| Crystal | Space group | System | Functional | Remark | Result |
|---|---|---|---|---|---|
| magnesium oxide | - | Ce incorporated on the Mg sublattice | DD-RSH-CAM | not checked against measurements | highest stable charge 2 e; lowest stable charge 0.00 e |
| vacant O site near the boundary between non-crystalline Al₂O₃ and non-crystalline SiO₂ | - | 5.2 Å into the amorphous Al2O3 from interface 1, total charge +1, reaction: H in the O vacancy → the vacancy + H on a nearby anion | r2SCAN meta-GGA | one path at one site in one model; the products have a lower arrangement; not checked against measurements | reverse barrier 0.30 eV; reaction energy (final less initial state) 2.94 eV |
| gaseous MnH(CO)2⁻ | - | quartet, anion of: dicarbonylhydridomanganese | ωB97X-D3(BJ) | - | zero-point energy 0.518 eV; lowest harmonic wavenumber 103 cm-1; highest harmonic wavenumber 1959 cm-1 |
| MoBr₃ adsorbed on the Mo(111) surface | - | - | rev-vdW-DF2 | this method missed its lab check on binding energies; some starts fell apart, so it may be short-lived | harmonic free energy of adsorption at 10 Pa (200 °C) -6.08 eV; harmonic free energy of adsorption at 10 Pa (300 °C) -5.79 eV; harmonic free energy of adsorption at 10 Pa (400 °C) -5.51 eV |
| (0001) face of wurtzite-structure ZnO after hydroxylation, carrying 5.6 OH bridges per nm² | - | surface O atom (bonded to 2 Zn, and to Al of the adsorbate; 0.2 Å above the adsorbate-free surface's top heavy atom) beside the adsorbed product of the step O-H* + AlCl3 → O-AlCl2* + HCl, 0.92 nm⁻² coverage | PBEsol ΔSCF on r²SCAN+rVV10 geometries | its lab check passed, but had no case like this; the slab has an unscreened polarization field; the slab's own field lowers the top's lines by roughly 0.2 eV against the substrate's; the product may have lower forms | core-level O 1s binding energy (from the vacuum level of the adsorbate-free surface, calibrated to one measured line) 532.92 eV; core-level O 1s binding-energy shift (relative to the substrate's own line) -0.61 eV |
| gaseous Fe(CO) | - | name: carbonyliron | CCSD(T)//ωB97X-D3(BJ) | a ground state's spin is unsure; the neutral has a lower form | adiabatic ionization energy 6.70 eV |
| reaction AlH(OSiH₃)(g) + e⁻ → Al(OSiH₃)⁺(g) + H⁻(g) + e⁻ | - | - | PBE0-D3(BJ)//ωB97X-D3(BJ) | not checked against measurements | thermochemical threshold energy at 0 K 9.70 eV |
| Mn in the core of the Σ13 (510)[001] STGB in FCC Cu | - | dopant on Cu site, 3.07 dopant atoms/nm² | r²SCAN + Landauer transport | this method missed its lab check on pure metals' clean boundaries; what a magnetic solute adds depends strongly on the functional; may not be converged | specific resistance added to the clean boundary's 0.037 fΩ m²; specific resistance 0.149 fΩ m²; mean electron reflection probability 14.4 %; Landauer conductance per area 0.9667 ×10¹⁵ S/m² |
| reaction cyclo[CH2CH2CH2CH2CHCH]* → cyclo[CH2CH2CH2CHCHCH]* + H* on Si-terminated C49-TiSi2(021) (axes a < c < b) | - | - | r²SCAN+rVV10//rev-vdW-DF2 | the same calculation in rev-vdW-DF2 missed its lab check | activation barrier from the adsorbed reactant 1.15 eV; energy of the transition state relative to the gas-phase reactant -0.22 eV |
| V_O + N near the interface of a-Al₂O₃ on a-InGa₃Zn₂O₈ | - | 1.1 Å into the a-InGa₃Zn₂O₈ from interface 1 | HSE06 hybrid DFT | one site in one model; a lower structure may be missing; not checked against measurements | binding energy (positive if bound) relative to a free N atom (Fermi level at the CBM of amorphous InGa3Zn2O8) 4.50 eV |
| the aqueous equilibrium [Pd(OH)3(H2O)]⁻ ⇌ [Pd(OH)4]²⁻ + H⁺ | - | - | ωB97M-V/C-PCM//B3LYP-D4 with no outer waters and a literature proton hydration energy | the same calculation in ωB97M-V/SMD missed its lab check | pKa at 25 °C 16.3 |
| A15 Mo3Ge | Pm-3n | - | r²SCAN + Boltzmann transport with electron-phonon scattering | this method missed its lab check | phonon-limited resistivity at 295 K 15.2 μΩ cm; electron mean free path at 295 K, as ρλ over the phonon-limited resistivity 6.20 nm |
| one Sn atom on defect-free freestanding single-layer 1T-TiS₂ | - | relaxed adsorption geometry | r²SCAN+rVV10 | this method missed its lab check | distance from the sheet's mid-plane 3.17 Å |
| α-cristobalite SiO₂(101) surface with 4.9 single silanol groups per nm² | - | O atom (in C8H19MoN2O; bonded to H and Mo; accepting an H bond from O) of the adsorbed product of the step O-Mo(NtBu)2(NMe2)* + H2O → O-Mo(NtBu)2(OH)* + HNMe2 (earlier: Mo(NtBu)2(NMe2)2 binds at O-H and loses NMe2 as HNMe2), 0.61 nm⁻² coverage | r²SCAN ΔSCF on r²SCAN+rVV10 geometries | its lab check passed, but had no case like this; the product may have lower forms | core-level O 1s binding energy (from the vacuum level of the adsorbate-free surface, calibrated to one measured line) 537.73 eV; core-level O 1s binding-energy shift (relative to the substrate's own line) -0.24 eV; initial-state part of the O 1s shift (relative to the substrate's own line) 0.29 eV; final-state (screening) part of the O 1s shift (relative to the substrate's own line) -0.53 eV |
| clean Si(001)-(2×1) | - | reaction SiCl2(g) → SiCl2* (addition to dangling bonds; the Si atom bridges the two sites) at the two atoms of one dimer (bare Si and bare Si), 2.36 nm² supercell | RPBE//r²SCAN+rVV10 | not checked against measurements | reaction energy (from the separated reactants to the product) -1.71 eV |
| unsupported (010) nanosheet comprising 6 cationic layers of orthorhombic Pbcn-Hf₀.₅Zr₀.₅O₂ | - | indexed with a = 4.9 Å, b = 5.7 Å, c = 5.2 Å, alternating Hf/Zr layers, no adsorbates | one-shot HSE06 on r²SCAN+rVV10 orbitals and geometries | not checked against measurements; the k-mesh can miss a band edge | ionisation energy (face with the higher vacuum level) 8.04 eV; ionisation energy (face with the lower vacuum level) 7.71 eV; electron affinity (face with the higher vacuum level) 2.93 eV; electron affinity (face with the lower vacuum level) 2.61 eV; calculated band gap (counting any surface states) 5.10 eV |
| MoSe₂ (2H polytype, P63/mmc) containing 5.0×10²⁰ Br atoms per cm³ on 1.56% of its Se lattice sites | - | bulk layered material, ordered neutral dopants, lattice constants fixed at pristine r2SCAN+rVV10 values, SOC neglected | r²SCAN on r²SCAN+rVV10 geometries | not checked against measurements; the mass is rough, as the band is strongly mixed | band velocity relative to the undoped band's (corrected for the array's band folding, at the Fermi surface) 0.90 |
| the reaction SiClN(CH3)2* → N(CH3)2* + SiCl* on Si-terminated PtSi(011) (axes b < a < c) | - | - | r²SCAN+rVV10//rev-vdW-DF2 | the same calculation in rev-vdW-DF2 missed its lab check | activation barrier from the adsorbed reactant 0.72 eV |
| A-type lanthanum oxide | - | F incorporated on the O sublattice, Wyckoff 1a site, coordinated by 6 La and 6 O, mean neighbour distance 2.94 Å | DD-RSH-CAM | r2SCAN misplaces the host's 4f levels; a less sure level; may be too shallow; the host's gap may be too wide; this method missed its lab check | transition level above valence band (+1/0) 5.60 eV; transition level below conduction band (+1/0) 0.69 eV |
| previously bare (111) facet of bixbyite-phase In₂O₃ on which O atoms at an areal density of 1.7 nm⁻² have each been replaced with 2 Br | - | 1.78 nm² supercell | HSE06//r²SCAN+rVV10 | - | shift of the vacuum level from the unmodified surface (against the potential deep in the slab) 0.56 eV |
| hexagonal ZnO (P63mc) with H substituting for 6.25% of the O atoms (2.6×10²¹ cm⁻³) | - | non-SOC calculation, ordered array of charge-neutral dopants, undoped r2SCAN cell parameters, dopant point group 3m | TASK on r²SCAN geometries | the same calculation in HSE06 missed its lab check; another form is close in energy, and other methods may prefer it | optical effective mass along c (undoped host with as many electrons in rigid bands) 0.545 m_e; optical effective mass perpendicular to c (undoped host with as many electrons in rigid bands) 0.567 m_e |
| gas-phase abstraction reaction of H atoms with RuCl₂(CO)₃ to give RuCl(CO)₃ and HCl | - | - | ωB97X-D3(BJ) | - | Hirshfeld charge on the Ru in the first product 0.29 e; H-Cl distance (new bond in the second product) 1.28 Å; H-Cl Mayer bond order (new bond in the second product) 0.99 |
| Al3Sc | Pm-3m | off-center Rh on Sc's site | r2SCAN meta-GGA | - | relaxation volume (216-site supercell) -4.4 Å³; distance from the defect atom to the nearest Al atom 2.48 Å; displacement of the Rh defect atom from the center of its site 0.67 Å; Bader charge of the Rh defect atom -2.86 e |
| isolated slab with 6 metal-atom layers built from bulk P42/nmc HfO₂ in the (001) orientation | - | +1.5% biaxially strained bare slab, indexed to a 3.6 × 3.6 × 5.2 Å cell | r²SCAN+rVV10 | not checked against measurements | in-plane stress along the cell's 5.12 Å edge (of the equally strained bulk crystal, positive if tensile) 9.16 GPa; in-plane stress perpendicular to the cell's 5.12 Å edge (of the equally strained bulk crystal, positive if tensile) 9.16 GPa; in-plane shear stress magnitude along the cell's 5.12 Å edge (of the equally strained bulk crystal) 0.03 GPa |